Calculations on C16H28Cu4I4N4O2S2 [P-1] with r2SCAN+rVV10 yield a nearest neighbours (H–C) of 1.09 Å, a nearest neighbours (N–C) of 1.15 Å, a nearest neighbours (C–O) of 1.23 Å, a nearest neighbours (C–S) of 1.80 Å, a nearest neighbours (N–Cu) of 1.94 Å and a nearest neighbours (Cu–S) of 2.28 Å.
Calculations on Ra3Fe3TaSi2O14 [P321] with r2SCAN+U yield a nearest neighbours (Si–O) of 1.60 Å, a nearest neighbours (Fe–O) of 1.87 Å, a nearest neighbours (Ta–O) of 1.99 Å and a nearest neighbours (Ra–O) of 2.77 Å.
Calculations on Cu5ZnAl2 [I4/mmm] with DFT-r2SCAN yield a nearest neighbours (Cu–Al) of 2.51 Å, a nearest neighbours (Cu–Cu) of 2.52 Å and a nearest neighbours (Cu–Zn) of 2.52 Å.
With DFT-r2SCAN, we obtain for HfZrGa2 [I-4m2] a nearest neighbours (Ga–Ga) of 2.52 Å, a nearest neighbours (Hf–Ga) of 2.77 Å and a nearest neighbours (Zr–Ga) of 2.80 Å.
Calculations on TiIrCuSn [F-43m] with DFT-r2SCAN yield a nearest neighbours (Ir–Sn) of 2.72 Å, a nearest neighbours (Ti–Cu) of 2.72 Å and a nearest neighbours (Ti–Ir) of 2.72 Å.
With r2SCAN+rVV10, we obtain for Ba4GaI2Br [P2/m] a nearest neighbours (Ba–Ga) of 3.26 Å, a nearest neighbours (Ba–Br) of 3.37 Å and a nearest neighbours (Ba–I) of 3.55 Å.
Calculations on SbP3Se9 [Cc] with r2SCAN+rVV10 yield a nearest neighbours (P–Se) of 2.12 Å, a nearest neighbours (Se–Se) of 2.38 Å and a nearest neighbours (Sb–Se) of 2.65 Å.
Calculations on Er3SiO4(SeO3)2F [Pnna] with DFT-r2SCAN yield a nearest neighbours (Si–O) of 1.63 Å, a nearest neighbours (Se–O) of 1.70 Å, a nearest neighbours (Er–F) of 2.17 Å and a nearest neighbours (Er–O) of 2.18 Å.